| formula | system | functional | remark | result |
|---|---|---|---|---|
| Mg+Nb co-substituted GaN in the zinc blende structure (cation site fractions: Mg 8.33%, Nb 4.17%) | zero pressure, one Ga42Mg4Nb2N48 SQS | HSE06 on r2SCAN+rVV10 geometries | not checked against measurements | highest filled level relative to the wurtzite phase's (aligned at the anions) 0.37 eV; lowest empty level relative to the wurtzite phase's (aligned at the anions) -0.27 eV |
| gas-phase reaction CdEt2 → CdHEt + C2H4 | - | PBE0-D3(BJ) | not checked against measurements | activation enthalpy at 298 K (one step) 207.2 kJ/mol; activation entropy at 298 K and 1 bar (one step) -7 J/(mol K) |
| amorphous In-Ga-Zn oxide (In:Ga:Zn = 1:3:6) | O atom (of a hydroxyl; neighbours Zn at 2.04 Å (which has 5 O), Zn at 2.05 Å (4 O), Ga at 2.11 Å (5 O); H at 0.974 Å; 0.97 Å from the defect) at interstitial H (charge -1; as a hydroxyl; nearest metals Zn at 2.5 Å, Zn at 2.6 Å, Zn at 2.7 Å, Ga at 2.8 Å and Ga at 2.8 Å) | HSE06 ΔSCF on r2SCAN geometries | a learned potential made the glass; metals trap two of the electrons, and in HSE06 such forms are almost never as stable as charge +1; without the cell's charged background, about 0.2 eV higher per unit of positive charge | core-level O 1s binding-energy shift (relative to its element's mean in the defect-free film) 1.48 eV |
| amorphous indium gallium zinc oxide with an atomic ratio of In:Ga:Zn = 1:1:2 | O atom (bonded to 1 In, 1 Ga and 1 Zn; 2.75 Å from the defect) at interstitial H (charge +1; as a hydroxyl; nearest metals Zn at 2.5 Å, Zn at 2.6 Å, In at 2.7 Å, In at 2.8 Å and Ga at 2.9 Å) | DFT-r2SCAN | not checked against measurements; a learned potential made the glass; includes a lasting rearrangement of the glass; without the cell's charged background, about 0.2 eV higher per unit of positive charge; with the core hole its sign may differ | initial-state O 1s binding-energy shift (relative to its element's mean in the defect-free film) -0.17 eV; initial-state O 1s binding-energy shift (relative to the same atom without the defect) 0.05 eV |
| GaN (space group P6_3mc) doped with 6.1×10²⁰ cm⁻³ of Ge replacing 1.39% of the N atoms | periodic charge-neutral doping, pristine r2SCAN lattice constants, SOC not included | TASK on r2SCAN geometries | not checked against measurements | magnetic moment per dopant 1 μB; magnetic moment on Ge 0.26 μB; magnetic moment on Ge's neighbors 0.15 μB |
| InGaZnO4 (R3m) with Zr on 25% of the Zn sites (3.1×10²¹ cm⁻³) | crystal with Ga and Zn in separate layers, periodic array of neutral dopants, at the undoped r2SCAN lattice, no spin-orbit coupling | DFT-r2SCAN | not checked against measurements; the valence band edge is ill-defined | shift on doping of the lowest level into which the valence band edge splits -2.383 eV; spectral weight of the lowest level into which the valence band edge splits 8 %; shift on doping of the second-lowest level into which the valence band edge splits -1.146 eV; spectral weight of the second-lowest level into which the valence band edge splits 22 %; shift on doping of the third-lowest level into which the valence band edge splits -0.515 eV; spectral weight of the third-lowest level into which the valence band edge splits 29 % |
| O_N in an amorphous-HfO2 stack with TaN(001) electrodes on both sides | electrode side of interface 1, 4.5 Å from the interface, 6 Ta neighbours, 8.0×10¹³ /cm² | DFT-HSE06 | one site in one model; only its sign was checked against measurements | shift of the electron barrier (positive if the effective work function rises) 0.02 eV |
| vacant O site in amorphous Ga2O3 | - | DFT-HSE06 | a learned potential made the glass; probably too shallow; leaves out levels buried in the valence band | standard deviation over sites of the filled Kohn-Sham defect level (charge 0) 0.37 eV |
| α-cristobalite SiO2(101) with 4.9 single silanols per nm² | N atom (in C12H31AlN3; bonded to 2 C and Al; accepting an H bond from O) of reacted Al(NEt2)3 (turned into C12H31AlN3 (with H from the slab, on O)), coverage 0.61 per nm² | r2SCAN+rVV10 | other products may be lower | shortest bond length N-C 1.47 Å; longest bond length N-C 1.48 Å; bond length N-Al 1.86 Å; hydrogen-bond length from H to its acceptor (accepted from O) 1.61 Å; height above the adsorbate-free surface's top heavy atom 2.0 Å |
| bare anatase TiO2(101) after bromine-for-oxygen substitution (2.6 O nm⁻² replaced, Br:O exchange ratio 2:1) | periodic surface cell, 1.16 nm² in area | r2SCAN+rVV10 | from a provisional projection | mean Br-Ti ICOHP (added Br bonded to 1 Ti) -4.36 eV; mean Br-Ti bond order ICOBI (added Br bonded to 1 Ti) 1.06 |
| the gas-phase reaction Hf(CH3)2Cp2 + Si(OH)(OSiH3)3 → Hf(OSi(OSiH3)3)(CH3)Cp2 + CH4 | second reactant: a molecular model of a lone silanol; surface modeled: silica | transition-state theory with Eckart tunneling on r2SCAN-D4//ωB97X-D3(BJ) | not checked against measurements; overstated, as the saddle lies below the reactants | log10 of the rate constant in cm³ molecule⁻¹ s⁻¹ (100 °C, high-pressure limit) -18.5; log10 of the rate constant in cm³ molecule⁻¹ s⁻¹ (200 °C, high-pressure limit) -18.5; log10 of the rate constant in cm³ molecule⁻¹ s⁻¹ (300 °C, high-pressure limit) -18.4; log10 of the rate constant in cm³ molecule⁻¹ s⁻¹ (400 °C, high-pressure limit) -18.4 |
| non-crystalline Ta2O5 with 4.7 surface OH groups per square nanometer | reaction OH* + BuSH → SBu* + H2O (BuSH = butanethiol), 1.27 nm² of surface per supercell | rev-vdW-DF2//r2SCAN+rVV10 | not checked against measurements; one patch of a glass that a learned potential made; the slab has a lower form | reaction energy (from the separated reactants to the adsorbed products) -0.69 eV; reaction energy (from the separated reactants to the separated products) -0.03 eV; desorption energy of the gaseous product 0.66 eV |